Task: estimate the DFT-PBEsol result for molybdenum at a substitutional site in hcp Ag (sublattice concentration 1/36).
Answer: DOS within ~0.4 eV of EF 0.366 states/eV per atom, spin polarization near the Fermi level -1.54 %, total spin magnetic moment of the cell 2.111 μB and maximum local spin moment 1.829 μB

Task: estimate the DFT (r2SCAN) result for Co8FeRu5Ni2 [I-42m, No. 121].
Answer: DOS within ~0.4 eV of EF 0.999 states/eV per atom, spin polarization near the Fermi level -26.91 % and maximum local spin moment 3.085 μB

Q: What does DFT-PBEsol give for Pb substituting for Ni in γ′-Ni3Al [Pm-3m] (1 in 24)?
A: The DOS within ~0.4 eV of EF is 0.931 states/eV per atom, the spin polarization near the Fermi level is -6.89 % and the maximum local spin moment is 0.103 μB.

Q: What does DFT-PBEsol give for an arsenic dopant on a germanium site in BaIrGe [P4/nmm, No. 129] (sublattice concentration 1/16)?
A: The DOS within ~0.4 eV of EF is 0.598 states/eV per atom.

Task: estimate the rMS-RPBEl result for ordered IrGa0.2Al0.8 [P4/mmm, No. 123].
Answer: DOS within ~0.4 eV of EF 0.380 states/eV per atom

Q: What does hybrid DFT (HSE06) give for a neutral nickel-on-titanium antisite defect in TiNiCu4Al2 [Pmmm, No. 47] (simulation box of 32 atoms)?
A: The DOS within ~0.4 eV of EF is 0.369 states/eV per atom.

Task: estimate the DFT (LDA) result for Zr substituting for Al (site 1 of 2) in D022 VAl3 [I4/mmm] (1 in 27) (remark: doubtful: the average over energy may be far from the value at the Fermi level itself, and can even change the other way).
Answer: DOS within ~0.4 eV of EF 0.378 states/eV per atom

Task: estimate the SG4 result for a nitrogen dopant on an oxygen site in La3ScO [R-3m, No. 166] (sublattice concentration 1/7).
Answer: DOS within ~0.4 eV of EF 1.069 states/eV per atom

Task: estimate the r²SCAN+rVV10 result for TiNi7 [Fm-3m].
Answer: DOS within ~0.4 eV of EF 0.950 states/eV per atom, spin polarization near the Fermi level -64.49 % and maximum local spin moment 0.977 μB

Task: estimate the hybrid DFT (HSE06) result for CaMg5Sc4 [P4/mmm, No. 123].
Answer: DOS within ~0.4 eV of EF 0.743 states/eV per atom

Task: estimate the r²SCAN+SOC result for a magnesium dopant on an indium site in Ta3In [Pm-3n, No. 223] (sublattice concentration 1/8).
Answer: DOS within ~0.4 eV of EF 1.179 states/eV per atom

Task: estimate the DFT (r2SCAN) result for Ti12Al4C7P [P-6m2, No. 187] (dopants on mutually distant sites).
Answer: DOS within ~0.4 eV of EF 0.320 states/eV per atom and pair binding energy (negative = bound) -0.202 eV

Q: What does TM give for an antimony dopant on a hafnium site in rock-salt HfC [Fm-3m, No. 225] (sublattice concentration 1/16)?
A: The DOS within ~0.4 eV of EF is 0.166 states/eV per atom.

Q: What does optB88-vdW give for a cadmium dopant on an indium site in In2Se [P63/mmc, No. 194] (sublattice concentration 1/16)?
A: The DOS within ~0.4 eV of EF is 0.192 states/eV per atom.

Q: What does rVV10 give for HfZr4Se7Te3 [P3m1, No. 156] (remark: doubtful: the average over energy may be far from the value at the Fermi level itself, and can even change the other way)?
A: The DOS within ~0.4 eV of EF is 0.269 states/eV per atom.

Q: What does SOGGA give for Fe4Pt4Ni5 [I4/m, No. 87]?
A: The DOS within ~0.4 eV of EF is 0.910 states/eV per atom, the spin polarization near the Fermi level is -52.44 % and the maximum local spin moment is 2.962 μB.

Task: estimate the r²SCAN+SOC result for a cadmium dopant on a gallium site in BaPd3Ga2 [P6/mmm, No. 191] (sublattice concentration 1/12).
Answer: DOS within ~0.4 eV of EF 0.298 states/eV per atom

Q: What does DFT (r2SCAN) give for a cadmium dopant on a bismuth site in MgCu4Bi [F-43m, No. 216] (sublattice concentration 1/4)?
A: The DOS within ~0.4 eV of EF is 0.218 states/eV per atom.

Q: What does r²SCAN+rVV10 give for PbPdO2 [Imma, No. 74]?
A: The DOS within ~0.4 eV of EF is 0.071 states/eV per atom.

Task: estimate the hybrid DFT (HSE06) result for a neutral copper-site vacancy (site 3 of 5) in PtCu5 [Cm, No. 8] (simulation box of 36 atoms).
Answer: DOS within ~0.4 eV of EF 0.272 states/eV per atom

Q: What does MS1 give for a tin dopant on a gallium site in MgGa [P-1, No. 2] (sublattice concentration 1/16)?
A: The DOS within ~0.4 eV of EF is 0.306 states/eV per atom.

Q: What does DFT-PBEsol give for a neutral tin-site vacancy in CoPt6Sn [P4/mmm, No. 123] (simulation box of 32 atoms)?
A: The DOS within ~0.4 eV of EF is 1.063 states/eV per atom, the total spin magnetic moment of the cell is 0.000 μB and the maximum local spin moment is 2.220 μB.

Q: What does DFT (LDA) give for V5BGe3 [P63/mcm]?
A: The DOS within ~0.4 eV of EF is 0.755 states/eV per atom.

Task: estimate the MS-B86bl result for TiNb2Mo4Ag [C2/m, No. 12] (remark: doubtful: the average over energy may be far from the value at the Fermi level itself, and can even change the other way).
Answer: DOS within ~0.4 eV of EF 1.000 states/eV per atom

Q: What does rMS-RPBEl give for La2AsTe [R-3m, No. 166]?
A: The DOS within ~0.4 eV of EF is 0.413 states/eV per atom.

Task: estimate the DFT-PBEsol result for a gallium dopant on an aluminum site in Hf2Ir2CoNiAl2 [P-4m2, No. 115] (25% Ga-doped).
Answer: DOS within ~0.4 eV of EF 0.531 states/eV per atom, spin polarization near the Fermi level 9.85 %, total spin magnetic moment of the cell 2.153 μB and maximum local spin moment 1.026 μB

Task: estimate the r²SCAN+SOC result for an aluminum dopant on a germanium site (6-fold site) in V10Ge7 [P-31m, No. 162] (7.14% Al-doped).
Answer: DOS within ~0.4 eV of EF 0.714 states/eV per atom

Q: What does DFT (LDA) give for U2RhSi3 [P6/mmm, No. 191]?
A: The DOS within ~0.4 eV of EF is 1.988 states/eV per atom, the spin polarization near the Fermi level is 48.84 % and the maximum local spin moment is 1.592 μB.

Task: estimate the r²SCAN+SOC result for a zirconium dopant on a calcium site in CaRuNiSi2 [I-4m2, No. 119] (sublattice concentration 1/5).
Answer: DOS within ~0.4 eV of EF 0.415 states/eV per atom

Task: estimate the hybrid DFT (HSE06) result for Ru2Ni3CuAl6 [P4mm, No. 99].
Answer: DOS within ~0.4 eV of EF 0.266 states/eV per atom

Q: What does GAM give for Ir2AuTe4 [Fd-3m, No. 227]?
A: The DOS within ~0.4 eV of EF is 0.412 states/eV per atom.

Task: estimate the r²SCAN+SOC result for NbMoWPt2Si6 [Cm, No. 8].
Answer: DOS within ~0.4 eV of EF 0.432 states/eV per atom and excess enthalpy over a mechanical mixture of Cm NbMo2Pt2Si6 and Cm NbW2Pt2Si6 0.535 meV per atom